Simulation summary

We ran GGA-PBEsol on HfZr3Al4N8 in P-3m1 (remark: doubtful: it includes the strain energy of another functional's geometry) and found that its mixing enthalpy with respect to P-3m1 ZrAlN2 and P-3m1 HfAlN2 is -1.158 meV/atom.